First-principles data

1. Zr2Ti3Si4 (space group P21/c), (010) surface, 10.2 Å film: PBEsol near-Fermi-level density of states (DOS, window half-width ≈ 0.2 eV) 0.786 states/eV per atom
2. CdMgS4Zn2 (space group P3m1, no. 156), In_Cd, 1 in 4: mBJ calculated max. energy gap near EF 2.701 eV, calculated ε(lowest unoccupied) − ε(highest occupied) 0.000 eV